melt-quenched amorphous InGaZnO4 (quench rate 270 K/ps), O atom (bonded to 1 In and 3 Zn; 3.24 Å from the defect) at an O vacancy (charge 0; the missing O was bonded to 2 Ga and 1 Zn; nearest metals Zn at 1.6 Å, Ga at 1.8 Å, Ga at 1.8 Å, Zn at 3.2 Å and In at 3.4 Å) by r²SCAN (remark: such values missed their lab check; a learned potential made the glass) → ¹⁷O NMR quadrupolar coupling parameter C_Q 1.52 MHz, quadrupole asymmetry parameter η 0.88